crystal; space group; functional; interband contribution to ε2 at 3 eV; interband contribution to ε2 at 5 eV
orthorhombic WVNb; Cmme, orthorhombic; DFT (r2SCAN); 19; 17